- a Si dangling bond (backed by two Si and one O) with B in place of the Si near the interface of La-doped HfO2/SiO2 on Si(001), 0.4 Å into the Si from interface 4, the lower (001) face of Si against SiO2: hybrid DFT (HSE06) (remark: one site in one model; shallow levels aren't counted) stable charge across the gap of Si 0.00 e